{"compound": "a-InGaZnO₄", "system": "O atom (bonded to 2 In and 1 Ga; 3.27 Å from the defect) at interstitial H (charge -1; as a hydroxyl; nearest metals Ga at 2.6 Å, Ga at 2.7 Å, In at 2.9 Å, Ga at 3.0 Å and Ga at 3.4 Å)", "method": "HSE06 on r²SCAN geometries", "remark": "such values missed their lab check; a learned potential made the glass; metals trap two of the electrons, and in HSE06 such forms are almost never as stable as charge +1; includes a lasting rearrangement of the glass", "¹⁷O C_Q [MHz]": 3.95}